Calculated properties

HSE06 on r²SCAN geometries gives an O atom (bonded to 3 Ga; 3.65 Å from the defect) at interstitial H (charge +1; as a hydroxyl; nearest metals Ga at 2.4 Å, Ga at 2.6 Å, In at 2.7 Å, In at 2.8 Å and In at 2.8 Å) in amorphous InGaZnO₄ (a-InGaZnO₄) (remark: such values missed their lab check; a learned potential made the glass) a C_Q (e²qQ/h) of ¹⁷O of 4.86 MHz.
HSE06 gives an interstitial hydrogen atom in theta-Al₂O₃ (charge 0, spin 1/2, about Cs symmetry, nucleus: O with 3 Al at 1.76 to 1.83 Å, 2.46 Å from the atom with the most spin) (remark: this charge is never the stable one) an oxygen-17 hyperfine interaction tensor eigenvalue closest to zero of -25.4 MHz, an intermediate-magnitude principal value of the ¹⁷O hyperfine tensor of -25.5 MHz, a principal component of A(¹⁷O) with the largest absolute value of -46.4 MHz and a core contribution to the ¹⁷O Fermi contact term of 4.98 MHz.
r²SCAN on HSE06 geometries gives a vacancy of P in zinc-blende GaP in F-43m (charge -2, spin 1/2, about C2 symmetry, nucleus: P with 4 Ga at 2.34 to 2.39 Å, 4.49 Å from the atom with the most spin, mean of 2 alike) (remark: this charge is never the stable one; the isotropic part lacks core polarization) an isotropic component of the phosphorus-31 hyperfine tensor of 71.7 MHz and a b(³¹P) (A∥ = a + 2b) of 8.32 MHz.
transition-state theory on PBEsol with r²SCAN+rVV10's prefactor gives an adsorbed Cu monomer at a type-B step (triangular microfacet) on Al(111) (remark: the same calculation in r2SCAN+rVV10 missed its lab check on barriers) a jump rate per path parallel to the step at its foot, 25 °C of 63000 s⁻¹, a jump rate per path parallel to the step at its foot, 100 °C of 2.2e+06 s⁻¹, a jump rate per path parallel to the step at its foot, 250 °C of 1.2e+08 s⁻¹ and a jump rate per path parallel to the step at its foot, 400 °C of 1.2e+09 s⁻¹.
ωB97X-D3(BJ) gives the transition state of the gas-phase reaction Hf(CH3)2Cp2 + Si(OH)(CH3)(OSiH3)2 → Hf(OSi(CH3)(OSiH3)2)(CH3)2Cp + CpH (singlet path; second reactant: a molecular model of a silanol beside a methyl; surface modeled: a low-k organosilicate) a H-C distance (forming bond) of 1.41 angstrom and a Mayer bond order of the incipient H···C bond of 0.50.
PBEsol ΔSCF on r²SCAN geometries gives a nitrogen substitutional on oxygen in monoclinic ordered Hf₀.₅Zr₀.₅O₂ in Pc, no. 7 (polar orthorhombic phase, Hf and Zr in alternate (001) planes, charge +1, on the O site with 2 Hf at 2.04 to 2.13 Å and 1 Zr at 2.17 Å, atom: O with 1 N at 1.54 Å, 1 Hf at 2.03 Å and 1 Zr at 2.15 Å, 1.5 Å from the defect) (remark: such values missed their lab check) an O 1s binding energy shift with respect to the corresponding site in the pristine bulk of 1.88 eV and an O 1s core-level binding energy shift relative to the average over O sites in the perfect crystal of 1.65 eV.
r²SCAN + T-matrix and Boltzmann transport gives a boron substitutional on nitrogen in wurtzite GaN in P6₃mc, no. 186 (1E20 defects/cm3 of charge +4, B shifted off its lattice site (interstitial-like, adjacent vacancy), phonon scattering by carriers not included) (remark: this method missed its lab check on dopants that give free carriers; the defect's scattering is probably a little low; rough, as a distortion around the defect is nearly unstable) an average rate of phonon scattering by defects at 1 THz of 0.84 ns⁻¹, an average rate of phonon scattering by defects at 1.5 THz of 8.2 ns⁻¹, an average rate of phonon scattering by defects at 2 THz of 160 ns⁻¹, an average rate of phonon scattering by defects at 3 THz of 200 ns⁻¹, an average rate of phonon scattering by defects at 4 THz of 140 ns⁻¹ and an average rate of phonon scattering by defects at 6 THz of 180 ns⁻¹.
r²SCAN+rVV10 predicts that one Kr atom in amorphous hydrogenated silicon carbide (a-SiC:H) containing 42 at.% hydrogen (Si₄₀C₄₄H₆₀ model) (one cell's permeation bottleneck, transition state, inside a 9 Si/9 C ring, center 1.42 Å from the nearest original glass atom position, tightest contact 2.16 Å from Kr to H) (remark: the glass is a bond-switching model) has a highest harmonic frequency of the guest (host atoms fixed) of 200 cm⁻¹ and a 2nd highest harmonic frequency of the guest (host atoms fixed) of 110 cm⁻¹.